Simulation summary

monoclinic Cd₂HgZnS₄ [Pm], phosphorus-on-sulfur substitution (next to 3 Cd and 1 Zn), 6.25% P
functional: r²SCAN
length of lattice vector a: 6.710 Å
unit-cell edge length b: 4.022 Å
c-axis lattice parameter: 7.097 Å
mean distance between the dopant and its 4 nearest neighbours: 2.455 Å
relative variation of the volume per atom: -0.066 %

MoPt2-type WPt₂(010), 3.9 Å film
functional: HSE
density of electronic states g(E) within roughly 0.2 eV on either side of the Fermi level: 0.857 states/eV per atom

orthorhombic Mg₃Au₂In [Pmc2₁]
functional: r²SCAN
density of electronic states g(E) within roughly 0.4 eV on either side of the Fermi level: 0.276 states/eV per atom

tetragonal TaNb₂Mo₅(100) [I4/mmm], 11.2 Å film
functional: LDA
remark: doubtful: it includes the strain energy of another functional's geometry
specific surface energy: 3.21 J m⁻²

AgHg2GaSe4 [I-42m]
functional: HSE
calculated largest Eg near the Fermi energy: 0.573 eV
calculated ε(lowest unoccupied) − ε(highest occupied): 0.573 eV

triclinic Y₂TaNbO₈ [P1], nitrogen-on-oxygen substitution (site 3 of 8), 1 in 24
functional: r²SCAN
length of lattice vector a: 3.969 Å
unit-cell edge length b: 7.076 Å
c-axis lattice parameter: 7.122 Å
average distance from the dopant site to its nearest neighbor: 1.990 Å
relative variation of the volume per atom: 0.625 %

orthorhombic CrAs₂(010) [Cmc2₁], 11.3 Å film
functional: MS-B86bl
electron work function: 4.81 eV

monoclinic RuSe₂ [C2/m], atomically thin sheet, 2 layers
functional: LDA
calculated band gap: 0.30 eV
experiment: bulk RuSe2 (Pa-3): band gap = 0.9 eV

monoclinic Hf₃N₄(001) [C2/m], 16.2 Å film
functional: HSEsol
calculated band gap: 1.95 eV
experiment: bulk Hf3N4 (cubic (c-Hf3N4), I-43d): band gap = 1.8 eV

monoclinic In₂GaAlAs₄ [Pm], tellurium-on-arsenic substitution (next to 1 Ga and 3 In), 1 in 16
functional: MACE-MPA-0+D3(BJ) (machine-learned potential)
substitution energy E_sub: 0.21 eV

monoclinic La₂PtSi₂(010) [C2/m], 6.4 Å film
functional: GGA-PBEsol
mean NN distance: 2.617 Å
z_max − z_min of the slab's atomic positions: 4.339 Å
min. internuclear distance: 2.316 Å

Mn2Fe [C2/m]
functional: SevenNet-0 (machine-learned potential)
Voigt–Reuss–Hill shear modulus: 80.63 GPa
modulus of elasticity (Hill average): 221.3 GPa
ν (Hill average): 0.372
longitudinal wave velocity of the polycrystalline aggregate: 6.792 km s⁻¹
polycrystalline transverse sound velocity: 3.067 km s⁻¹
θD^el: 467.2 K